{"formula": "HfSb2", "sg": "P4/nmm", "xc": "DFT (PBEsol)", "ρλ figure of merit for c-axis transport [10⁻¹⁶ Ω m²]": 45.38}
{"formula": "monoclinic SrCaO4", "sg": "C2", "case": "(001)-plane biaxial strain: +1.5%", "xc": "DFT (PBEsol)", "softest optical mode frequency at q = 0 (negative if unstable) [cm-1]": 130.7, "lattice thermal conductivity at 300 K, averaged over x, y and z [W/mK]": 5.062, "direction-averaged lattice contribution to the thermal conductivity at 300 K with every element isotopically pure [W/mK]": 5.079}
{"formula": "orthorhombic MgCuZn2O4", "sg": "Pmm2", "xc": "HSE06 hybrid DFT", "theoretical E_gap [eV]": 2.7}
{"formula": "Ba2ZrSnO6", "sg": "Fm-3m", "xc": "vdW-DF3-opt1", "atomic volume [A^3/atom]": 14}
{"formula": "NaH2N", "sg": "P-421m", "xc": "r²SCAN+rVV10", "theoretical direct band gap [eV]": 3.212}
{"formula": "HfSnSi2CGe3", "sg": "Cm", "xc": "DFT (PBEsol)", "electronic density of states near the Fermi level (within about 0.2 eV) [states/eV per atom]": 0.253}
{"formula": "orthorhombic SrPdSb", "sg": "Cmcm", "xc": "HSE06 hybrid DFT", "atomic volume [A^3/atom]": 28}
{"formula": "tetragonal TiCo2Pt", "sg": "P4/mmm", "case": "(001)-plane biaxial strain: -1.5%", "xc": "SevenNet-l3i5 (machine-learned potential)", "E_strain [meV atom⁻¹]": 4.954, "⟨σ∥⟩ (tension positive) [GPa]": -4.252}